Simulation summary

monoclinic Ca$_{4}$Rh$_{3}$C$_{5}$ in C2/m by r²SCAN → interband contribution to ε$_{2}$ at 3 eV 9.5, interband contribution to ε$_{2}$ at 5 eV 4.5
B1 AgF by r²SCAN (remark: elastically unstable) → mass density 7.07 g cm⁻³; vs measured: density = 7.076 g/cm³ (rock salt (B1))
tetragonal CaEu$_{2}$AsCl$_{3}$ in P4/mmm by HSE → computed E$_{g}$^dir 0.88 eV
Ag3Zn2Al in P4/mmm by r²SCAN → mean Bader effective charge Q$_{B}$ of Ag -0.60 e, mean Bader effective charge Q$_{B}$ of Zn 0.30 e, mean Bader effective charge Q$_{B}$ of Al 1.20 e
CaBeF4 in I41/a by r²SCAN → computed E$_{g}$^dir 9.08 eV
hexagonal Y$_{6}$FeTe$_{2}$ in P$\bar{6}$2m by r2SCAN+rVV10 → per-atom electron population of the occupied Y(4d) states 2.2, occupied Y 4d band center relative to the Fermi level -1.58 eV, per-atom electron population of the occupied Fe(3d) states 6.7, occupied Fe 3d band center relative to the Fermi level -2.47 eV, per-atom electron population of the occupied Te(5s) states 1.6, occupied Te 5s band center relative to the Fermi level -12.61 eV
monoclinic C$_{12}$H$_{20}$Ge$_{2}$O$_{2}$ in P2$_{1}$/c by HSE → computed E$_{g}$^dir 2.71 eV, computed E$_{gap}$ with SO coupling 2.64 eV
PdPtZn in Cmcm by r²SCAN → g(E$_{F}$) 0.41 per eV per atom